DFT results

Crystal, Space group, Case, Functional, Remark, Result, measured
tetragonal ZrCuSi2, "P4/nmm, tetragonal", -3% equibiaxial strain in (001), PBE, -, lowest Γ-point phonon frequency excluding acoustic modes (imaginary reported as negative) 141.1 cm⁻¹, -
orthorhombic Al3B5N8, "Amm2, orthorhombic", -, MACE-MPA-0+D3(BJ) (machine-learned potential), -, lowest Γ-point phonon frequency excluding acoustic modes (imaginary reported as negative) -151.6 cm⁻¹, -
P, -, "sheet, in-plane strain: -1.6%, biaxial", SevenNet-l3i5 (machine-learned potential), -, lowest Γ-point phonon frequency excluding acoustic modes (imaginary reported as negative) 139.5 cm⁻¹, -
orthorhombic LiC, "Immm, orthorhombic", -2% equibiaxial strain in (001), MACE-MPA-0 (machine-learned potential), -, lowest Γ-point phonon frequency excluding acoustic modes (imaginary reported as negative) 247.7 cm⁻¹, -
trigonal CoPtNi, "P3m1, trigonal", -, EAM (force field), -, lowest Γ-point phonon frequency excluding acoustic modes (imaginary reported as negative) 82.10 cm⁻¹, -
rhombohedral Ga3B2P3Sb2, "R3m, rhombohedral", -, PET-OMAD-S (machine-learned potential), -, lowest Γ-point phonon frequency excluding acoustic modes (imaginary reported as negative) 34.55 cm⁻¹, -
tetragonal Cu2Co3Ni3, "P-4m2, tetragonal", -, EAM (force field), -, lowest Γ-point phonon frequency excluding acoustic modes (imaginary reported as negative) 145.4 cm⁻¹, -
trigonal K2TeO3, "P-3, trigonal", -3% equibiaxial strain in (0001), PBEsol, -, lowest Γ-point phonon frequency excluding acoustic modes (imaginary reported as negative) 73.69 cm⁻¹; mean high-frequency relative permittivity 2.985; long-wavelength index of refraction (isotropic average) 1.728; birefringence (ne − no) -0.063, -
cubic Cs2AgScCl6, "Fm-3m, cubic", -, PBE, -, lowest Γ-point phonon frequency excluding acoustic modes (imaginary reported as negative) 35.09 cm⁻¹, -
CuAu-ordered InGaP2, -, -1.5% equibiaxial strain in (001), PBE, -, lowest Γ-point phonon frequency excluding acoustic modes (imaginary reported as negative) 79.64 cm⁻¹, -
tetragonal CdLaScO4, "I4mm, tetragonal", -, SevenNet-l3i5+D3(BJ) (machine-learned potential), -, lowest Γ-point phonon frequency excluding acoustic modes (imaginary reported as negative) -175.2 cm⁻¹, -
tetragonal CsRbSn2Cl6, "P4/mmm, tetragonal", -, PET-OMAD-S+D3(BJ) (machine-learned potential), -, lowest Γ-point phonon frequency excluding acoustic modes (imaginary reported as negative) -28.30 cm⁻¹, -
tetragonal InBP2, "P-4m2, tetragonal", "(001) biaxial strain, ε∥ = +3%, ε⊥ = 0", PBE+D4, -, lowest Γ-point phonon frequency excluding acoustic modes (imaginary reported as negative) 117.6 cm⁻¹, -
rhombohedral GaInAsSb, "R3m, rhombohedral", -, PET-MAD-S 1.6 (machine-learned potential), -, lowest Γ-point phonon frequency excluding acoustic modes (imaginary reported as negative) 47.11 cm⁻¹, -
tetragonal SnSiC2, "P-4m2, tetragonal", -1% equibiaxial strain in (100), PBEsol, -, lowest Γ-point phonon frequency excluding acoustic modes (imaginary reported as negative) 231.1 cm⁻¹; mean high-frequency relative permittivity 8.433; long-wavelength index of refraction (isotropic average) 2.904, -
orthorhombic In4P2AsSb, "Amm2, orthorhombic", -, GFN1-xTB (tight binding), -, lowest Γ-point phonon frequency excluding acoustic modes (imaginary reported as negative) -29.06 cm⁻¹, -
BN, F-43m, "+3% uniaxial strain along [111], other dimensions held", PBEsol, -, lowest Γ-point phonon frequency excluding acoustic modes (imaginary reported as negative) 955.5 cm⁻¹, -
tetragonal NaScHf2O6, "I-42m, tetragonal", -, MACE-MPA-0+D3(BJ) (machine-learned potential), -, lowest Γ-point phonon frequency excluding acoustic modes (imaginary reported as negative) -239.8 cm⁻¹, -
tetragonal PbTiO3, "P4mm, tetragonal", -, PBEsol, -, lowest Γ-point phonon frequency excluding acoustic modes (imaginary reported as negative) 89.32 cm⁻¹; mean high-frequency relative permittivity 7.189; long-wavelength index of refraction (isotropic average) 2.681; birefringence (ne − no) -0.110, "electronic permittivity 6.25, refractive index 2.75 (tetragonal, at 589 nm)"
Zr4IrCu3, P4/mmm, -, MACE-MPA-0 (machine-learned potential), -, lowest Γ-point phonon frequency excluding acoustic modes (imaginary reported as negative) -46.38 cm⁻¹, -
cubic CaTiO3, -, under 3 GPa, PBE, -, lowest Γ-point phonon frequency excluding acoustic modes (imaginary reported as negative) -134.9 cm⁻¹, -
Fe5CoPtMn, P4/mmm, -, SevenNet-0 (machine-learned potential), -, lowest Γ-point phonon frequency excluding acoustic modes (imaginary reported as negative) 55.58 cm⁻¹, -
monoclinic Co4NiIrCu2, "P2/m, monoclinic", -, PET-OMat-S (machine-learned potential), -, lowest Γ-point phonon frequency excluding acoustic modes (imaginary reported as negative) 79.87 cm⁻¹, -
B3 AlP, -, +1.2% equibiaxial strain in (110), PBE, -, lowest Γ-point phonon frequency excluding acoustic modes (imaginary reported as negative) 415.3 cm⁻¹, -
epsilon-FeSi, -, under 6 GPa, LDA, -, lowest Γ-point phonon frequency excluding acoustic modes (imaginary reported as negative) 221.0 cm⁻¹, -
hexagonal AlCu, "P-6m2, hexagonal", +2% uniaxial strain parallel to [1-100], EAM (force field), -, lowest Γ-point phonon frequency excluding acoustic modes (imaginary reported as negative) 160.3 cm⁻¹, -
orthorhombic NbVN2, "Pmm2, orthorhombic", -, PBE, -, lowest Γ-point phonon frequency excluding acoustic modes (imaginary reported as negative) 255.3 cm⁻¹, -
hexagonal B3N2P, "P-6m2, hexagonal", -, GFN1-xTB (tight binding), doubtful: it relaxed to a cell whose proportions differ from the given one's by over 8%, lowest Γ-point phonon frequency excluding acoustic modes (imaginary reported as negative) -626.7 cm⁻¹, -
trigonal SnSi11, "P3m1, trigonal", -, SevenNet-l3i5 (machine-learned potential), -, lowest Γ-point phonon frequency excluding acoustic modes (imaginary reported as negative) 47.63 cm⁻¹, -
t-Se, -, +1.6% equibiaxial strain in (10-10), PBE+D3(BJ), -, lowest Γ-point phonon frequency excluding acoustic modes (imaginary reported as negative) 123.1 cm⁻¹, -
hexagonal CrSi2, -, "[0001] axis strained by +2.4%, remaining dimensions unchanged", r2SCAN, -, lowest Γ-point phonon frequency excluding acoustic modes (imaginary reported as negative) 207.0 cm⁻¹, -
monoclinic C11Si, "Cm, monoclinic", -, PET-OMat-S (machine-learned potential), -, lowest Γ-point phonon frequency excluding acoustic modes (imaginary reported as negative) 306.0 cm⁻¹, -